| Compound | Space group | System | Method | Calculated band gap [eV] |
|---|---|---|---|---|
| Nb2CSi | P63/mmc | (11-20) slab, 4.8 Å slab | rev-vdW-DF2 | 0.00 |